DyPaO4 [I41/amd], (213) surface by r2SCAN => surface energy 1.2 J/m2
orthorhombic VMo [Cmmm, #65], (010) facet by r2SCAN => surface energy 2.9 J/m2
Zr2Fe3Si [P63/mmc], (21-30) surface by r2SCAN => surface energy 2.4 J/m2
Ta3Al [Cmcm], (010) surface by r2SCAN+rVV10 => surface energy 2.6 J/m2
monoclinic BiNiO(AsO4) [P21/c, #14], (111) facet by r2SCAN+U => surface energy 0.7 J/m2
monoclinic Sr2RuNbO6 [P21/c, #14], (010) facet by r2SCAN => surface energy 1.4 J/m2
ThCr2Si2C [P4/mmm], (102) surface by r2SCAN => surface energy 1.8 J/m2
B2 MgAg [Pm-3m, #221], (111) facet by r2SCAN => surface energy 1.1 J/m2
tetragonal Fe2NiB [I-4, #82], (321) facet by r2SCAN => surface energy 2.5 J/m2
ScVO4 [P2/c], (010) surface by r2SCAN => surface energy 0.3 J/m2
calcium-ferrite-type CaCo2O4, (100) facet, nonmagnetic calculation by r2SCAN => surface energy 1.5 J/m2
MgCd4O5 [I-4], (211) surface by r2SCAN => surface energy 1.2 J/m2